DFT results

With r²SCAN+rVV10, we obtain for NiGeS (space group P213) a computed band-gap energy of 0.12 eV.

Calculations on MoVCaSrO6 (space group P21) with r²SCAN+U yield a computed band-gap energy of 0.67 eV.